Simulation summary

InAl₂N₃ in Cmc2₁; DFT-r2SCAN; electron density of states mass: 0.28 m_e; effective density of conduction states at 300 K: 3.7e+18 per cm³; distance to the next conduction band: 2.29 eV; hole mass: 1.6 m_e; hole density of states mass: 2.1 m_e; effective density of valence states at 300 K: 7.7e+19 per cm³
C13H11NO5 in P-1; r2SCAN+rVV10; electron density of states mass: 8.3 m_e; effective density of conduction states at 300 K: 6e+20 per cm³; distance to the next conduction band: 0.03 eV; hole mass: 5.4 m_e; hole density of states mass: 5.7 m_e; effective density of valence states at 300 K: 3.4e+20 per cm³